{"formula": "Cu Σ5(210) GB with interstitial C (site 1) in a 3× supercell", "xc": "PET-MAD (a learned potential, grain ang: 18, relaxed ang: 12)", "energy of segregation per defect [eV]": -0.727, "grain boundary expansion [angstrom]": 0.382}
{"formula": "O-doped Cu Σ5(210) GB (interstitial site 1 + loose-site substitution + tight-site vacancy)", "xc": "r²SCAN", "energy of segregation per defect [eV]": -1.22, "grain boundary formation energy [J m-2]": -1.77, "grain boundary expansion [angstrom]": 1.63, "area-specific resistance (ASR) [fΩ m²]": 3.611}
{"formula": "Ru (10-13) grain boundary with substitutional O at the tight site", "xc": "PET-MAD (a learned potential)", "energy of segregation per defect [eV]": -0.354, "grain boundary expansion [angstrom]": 0.623}
{"formula": "Σ13(320) grain boundary in Cu with S for its roomy atom and S for its tight atom, in a 2-fold cell", "xc": "PET-MAD (a learned potential)", "energy of segregation per defect [eV]": -0.287, "grain boundary expansion [angstrom]": 0.943}